DFT results

We ran TASK on r2SCAN+rVV10 geometries on a shorted FeCAP made of (001)-oriented Pca21 Hf0.5Zr0.5O2 and (111)-oriented, nitrogen-terminated TiN electrodes (8 cation planes thick, ordered alloy, rock-salt TiN strained to fit the film, abrupt single-domain model, polarization counted from cubic fluorite, with 1 O removed for each outermost cation at its top interface, polarized toward the top interface) (remark: the same calculation in HSE06 missed its lab check; an electrode reconstructed) and found that its electron SBH at the interface on the tail side of the polarization vector is 1.72 eV, its electron barrier height for polarization directed toward the interface is 0.74 eV, its hole Schottky barrier height with polarization pointing away from the interface is 3.57 eV and its depth of the valence-band maximum below the electrode Fermi level (P toward the interface) is 4.55 eV.